DFT results

Q: What does DFT (r2SCAN) give for Co (Pm-3n)?
A: The magnetic moment is 1.85 μB per atom.
In the lab, Co (P63/mmc) shows a saturation moment per atom of 1.751 μB.

Task: estimate the hybrid DFT (HSE06) result for TiSn$_{3}$O$_{8}$ (Immm) (-1% biaxial strain in the (001) plane).
Answer: lattice parameter along the a axis 6.213 Å, cell parameter along the b axis 6.594 Å, lattice constant c 6.701 Å, density ρ 6.436 g cm⁻³, average nearest-neighbor distance 1.983 Å and shortest Ti nearest-neighbour distance 1.960 Å

Task: estimate the DFT (PBEsol) result for CaCu$_{4}$In$_{2}$Sn (R-3m).
Answer: calculated E$_{g}$ 0.00 eV

Q: What does MS2 give for SrSnO$_{3}$ (Imma)?
A: The calculated E$_{g}$ is 2.30 eV.
Measurements on SrSnO3 (Pnma) find a band gap of 3.93 eV.

Task: estimate the HSE06+D3(BJ) result for OsO$_{2}$F$_{4}$ (P6$_{1}$) (remark: without LO-TO splitting).
Answer: maximum zone-center phonon frequency (no LO-TO splitting) 1073 cm^-1

Q: What does PET-MAD-S 1.6 (machine-learned potential) give for In2PAs (P-4m2)?
A: The volume per atom is 27.0 Å³/atom.

Task: estimate the CHGNet 0.3.0 (machine-learned potential) result for VGe$_{2}$ (P6$_{2}$22).
Answer: total energy with respect to the MoSi$_{2}$ structure type -36.23 meV atom⁻¹

Task: estimate the DFT (r2SCAN) result for TiNbO$_{4}$ (I-4m2) (+2.25% shear strain between [100] and [001]).
Answer: near-Fermi-level density of states (DOS, window half-width ≈ 0.2 eV) 0.386 states/eV per atom, spin polarization ratio near the Fermi energy 78.08 %, highest spin moment of any atom 0.516 Bohr magnetons, strain energy -0.189 meV atom⁻¹ and shear stress component 0.009 GPa

Q: What does DFT (r2SCAN) give for Sr$_{2}$CuO$_{2}$I (R-3m) (-2.4% biaxial strain in the (0001) plane)?
A: The volume per atom is 23.3 Å³/atom.

Task: estimate the vdW-DF result for Zr$_{8}$Co$_{2}$N (C2/m) (+2.4% uniaxial strain along [010], other dimensions held) (remark: doubtful: the average over energy may be far from the value at the Fermi level itself, and can even change the other way).
Answer: near-Fermi-level density of states (DOS, window half-width ≈ 0.4 eV) 0.981 states/eV per atom

Task: estimate the hybrid DFT (HSE06) result for Zn$_{6}$S$_{2}$Te$_{3}$Se (P1) (at 4 GPa).
Answer: volume per atom 23.2 Å³/atom

Q: What does DFT (r2SCAN) give for InSc$_{2}$Al$_{4}$N$_{7}$ (R3m) (-2% biaxial strain in the (0001) plane)?
A: The volume per atom is 11.9 Å³/atom.